| crystal | space group | system | experiment | theory | remark | result |
|---|---|---|---|---|---|---|
| SnWMoS6 | Cm | - | - | r2SCAN+rVV10 | without LO-TO splitting | highest-frequency Γ mode without LO–TO splitting 430 1/cm |
| AgAl2NiTi2 | P-6m2 | - | - | EAM (force field) | without LO-TO splitting | highest-frequency Γ mode without LO–TO splitting 292 1/cm |
| Mg2CdZnTe4 | I-4 | - | - | mTASK | - | mh* (harmonic average over directions) 0.420 mₑ |
| LiHfNO | Pmmn | - | - | TPSSh | - | calculated electronic band gap 2.77 eV |
| AlLaS6Sb2 | R3m | - | - | PET-OMAD-S+D3(BJ) (machine-learned potential) | - | average volume per atom 22.0 A^3/atom |
| Re3S2SeTe3 | Cm | under 6 GPa pressure | - | r2SCAN+D3(BJ)-ATM | - | DOS near EF (about ±0.2 eV) 0.421 states/eV per atom |
| PtMnTe4 | P2/m | - | - | HSE | not the ground state | calculated electronic band gap 0.00 eV |
| Ir3Ru | Cmmm | - | - | HSEsol+SOC | - | average volume per atom 13.6 A^3/atom |
| PtW2 | I4/mcm | - | - | MACE-MPA-0 (machine-learned potential) | - | C11 297.3 GPa; C12 338.5 GPa; C13 170.6 GPa; C33 473.0 GPa; C44 63.24 GPa |
| Ga2Al2AsN3 | P3m1 | - | - | PET-OMat-S (machine-learned potential) | - | average volume per atom 14.7 A^3/atom |
| rutile-type iridium oxide | - | uniaxially strained by +3% along [001] | unstrained IrO2 (rutile, P42/mnm): band gap 0 eV (metallic, no gap) | HSEsol+SOC | - | calculated electronic band gap 0.00 eV |
| AlB2-type CaSi2 | P6/mmm | at 2.5 GPa | - | HISS | - | min. optical phonon freq. at Γ (imag. as negative) -114.9 1/cm |
| Au3NbSeTe3 | R3m | - | - | HSE | - | formation enthalpy -0.38 eV per atom |
| NiO6Sc2Si | R-3 | - | - | PBEsol+U | - | magnetic moment 0.20 μ_B/atom |
| InAl4P3As2 | I-4m2 | - | - | DD-RSH-CAM | - | calculated direct gap Eg,dir 2.014 eV |
| YInSc2Te2 | P4mm | +1.6% biaxial strain in the (001) plane, other dimensions held | - | GGA-PBEsol | - | min. optical phonon freq. at Γ (imag. as negative) 35.96 1/cm |
| hexagonal lithium peroxide | - | - | - | DFT-LDA | - | static dielectric constant ε0 8.4 |
| Cd2S3Zn | Cmc2_1 | - | - | GGA-PBEsol | without LO-TO splitting | highest-frequency Γ mode without LO–TO splitting 319 1/cm |
| Cu5In | C2/m | under biaxial strain of +1.5% in the (001) plane | - | r2SCAN+SOC | - | calculated electronic band gap 0.00 eV |
| Bi4CaO8Sr | Cm | - | - | rVV10 | - | average volume per atom 18.0 A^3/atom |
| AsCaGeRu2 | I4mm | under biaxial strain of -0.5% in the (100) plane | - | rVV10 | - | DOS near EF (about ±0.2 eV) 0.569 states/eV per atom; energy relative to the unstrained structure 0.515 meV atom⁻¹; mean in-plane normal stress in the tension-positive convention -0.899 GPa |
| Zr2NbCo2 | Immm | +2.4% biaxial strain in the (001) plane | - | r²SCAN | - | DOS near EF (about ±0.2 eV) 0.809 states/eV per atom; energy relative to the unstrained structure 15.92 meV atom⁻¹; mean in-plane normal stress in the tension-positive convention 6.282 GPa |
| PbTe2Zn | P-4m2 | - | - | r²SCAN | - | average volume per atom 36.7 A^3/atom |
| ZrPt2 | Immm | - | - | GGA-PBEsol | - | average volume per atom 17.1 A^3/atom |